{"compound": "monoclinic Au₃Ag₄In₅", "space_group": "No. 8", "method": "r2SCAN", "lattice parameter a [Å]": 9.519, "b-axis lattice constant [Å]": 5.688, "lattice parameter c [Å]": 9.557}